[r²SCAN] Mg₂BaSi₂O₇ (space group C2/c), +2% [100] uniaxial strain, lateral dimensions fixed (remark: without LO-TO splitting): highest-frequency Γ mode without LO–TO splitting = 1038 1/cm
[DFT-LDA] Os₂LuGe₂ (space group I4/mmm) (remark: without LO-TO splitting): highest-frequency Γ mode without LO–TO splitting = 302 1/cm
[PET-OMat-S (machine-learned potential)] Al₂In₂N₃Sb (space group R3m) (remark: without LO-TO splitting): highest-frequency Γ mode without LO–TO splitting = 710 1/cm
[MACE-MPA-0+D3(BJ) (machine-learned potential)] ordered CdSnP₀.₅Sb₁.₅ (space group C2) (remark: without LO-TO splitting): highest-frequency Γ mode without LO–TO splitting = 289 1/cm